We ran PBEsol on rescaled r²SCAN geometries on cleavage through a sheet of W on Mo sites in the (001) plane of MoSi2 [I4/mmm] (C11b structure, 2.44 W per nm² or 1 per 4 primitive cells of the plane, neutral cell, cut between atomic planes 1.33 Å apart, with Si outermost on both sides) (remark: not checked against measurements) and found that its change in relaxed work of separation per W atom (bulk-to-surface segregation energy, negative if embrittling) is 0.13 eV, its relative change in relaxed work of separation with respect to the pure crystal is 1.0 % and its Griffith work of fracture after relaxation (both fracture surfaces together) is 5.32 J m⁻².